| Compound | Case | Functional | Remark | net Al loading per cycle at T = 100 °C [atoms/nm²] | net Ru loading per cycle at T = 100 °C [atoms/nm²] | net Al loading per cycle at T = 200 °C [atoms/nm²] | net Ru loading per cycle at T = 200 °C [atoms/nm²] |
|---|---|---|---|---|---|---|---|
| thermal ALD of RuAl on Al-terminated RuAl(100) from [RuCl2(CO)3]2, then Al(CH3)2Cl, then H2 | doses: 10 Pa for 2 s then 100 Pa for 10 s then 100 Pa for 10 s, with 5 s purges | a mean-field microkinetic model on r²SCAN+rVV10//rev-vdW-DF2 (worse than guessing on published processes) | this model missed its lab check; growth from the precursor alone may be false; the model has no sink for the precursor's carbon, so any that stays limits growth; saturation is unsure, as dense layers rebuild the surface; no growth of RuAl, with solid C favoured; that may be false, as this functional puts deposition too far uphill | 0.00 | 0.00 | 0.00 | 0.00 |